First-principles data

1. WFe₂B₄ (Immm): DFT (r2SCAN) CIELAB lightness L* 78, CIELAB a* 0.00, yellowness (b*) 3, CIELAB chroma 3
2. BiCu₂AlSe₄ (I4̄2m): r2SCAN+rVV10 shear modulus μ 5.0 GPa, Young modulus 14.5 GPa, negative ratio of transverse to axial strain 0.46, density 5.84 g/cm^3, bulk modulus 63.0 GPa, universal anisotropic index 2.6